formula  symmetry  case  method  remark  defect formation energy [eV]
CaNi₅Al₇  Imm2, No. 44  neutral vacancy on the Ni sublattice (next to 6 Al and 4 Ni), 26-atom cell, from the pure elements  r2SCAN meta-GGA  -  2.02
TiTaRu2  Cmmm  neutral Ta vacancy (next to 8 Ru, 4 Ta and 2 Ti), 24-atom cell, from the pure elements  r2SCAN-L  doubtful: it includes the strain energy of another functional's geometry  0.89
Mg₂Pt₉Ni  P4/mmm, No. 123  neutral Pt on the Mg site, 48-atom cell, from the pure elements  MACE-MPA-0 (machine-learned potential)  -  2.27
PtPd3Bi8  R-3  neutral Bi interstitial, 24-atom cell, from the pure elements  rev-vdW-DF2  doubtful: it includes the strain energy of another functional's geometry  2.35